DFT-r2SCAN run on monoclinic K2B2S7 in C2/c, monoclinic, T/K = 600 finished: κ_L ∥ a (within one 100 nm grain) = 0.71 W/(m K), κ_L along b in a single 100 nm grain = 0.40 W/(m K), c-axis κ_ph within one 100 nm crystallite = 0.51 W/(m K)
r2SCAN+rVV10 run on SrSn4Se8 in R-3m, at 300 K (remark: metallic, and in good metals electrons carry most of the heat; the lattice part leaves out scattering by electrons, so may be too high) finished: κ_L ∥ a (within one 100 nm grain) = 1.2 W/(m K), κ_L along b in a single 100 nm grain = 1.2 W/(m K), c-axis κ_ph within one 100 nm crystallite = 0.53 W/(m K)
DFT-r2SCAN run on orthorhombic Rb2LiAsO4 in Cmc2_1, orthorhombic, T/K = 300 finished: κ_L ∥ a (within one 100 nm grain) = 1.1 W/(m K), κ_L along b in a single 100 nm grain = 0.65 W/(m K), c-axis κ_ph within one 100 nm crystallite = 0.91 W/(m K)
DFT-r2SCAN run on orthorhombic Ba2SrO3 in Immm, orthorhombic, T/K = 300 finished: κ_L ∥ a (within one 100 nm grain) = 2.3 W/(m K), κ_L along b in a single 100 nm grain = 1.9 W/(m K), c-axis κ_ph within one 100 nm crystallite = 1.7 W/(m K)
r2SCAN+rVV10 run on monoclinic ScInS3 in P2_1/m, monoclinic, T/K = 300 finished: κ_L ∥ a (within one 100 nm grain) = 1.2 W/(m K), κ_L along b in a single 100 nm grain = 2.5 W/(m K), c-axis κ_ph within one 100 nm crystallite = 0.66 W/(m K)
r2SCAN+U run on rhombohedral YBi2FeO6 in R3, rhombohedral, T/K = 300 finished: κ_L ∥ a (within one 100 nm grain) = 1.6 W/(m K), κ_L along b in a single 100 nm grain = 1.6 W/(m K), c-axis κ_ph within one 100 nm crystallite = 1.4 W/(m K)
r2SCAN+rVV10 run on Sr2ZnSbP in Cmc21, at 300 K finished: κ_L ∥ a (within one 100 nm grain) = 2.6 W/(m K), κ_L along b in a single 100 nm grain = 0.95 W/(m K), c-axis κ_ph within one 100 nm crystallite = 1.3 W/(m K)
DFT-r2SCAN run on monoclinic Ca2Sn3O8 in C2/m, monoclinic, T/K = 300 finished: κ_L ∥ a (within one 100 nm grain) = 4.2 W/(m K), κ_L along b in a single 100 nm grain = 6.5 W/(m K), c-axis κ_ph within one 100 nm crystallite = 7.3 W/(m K)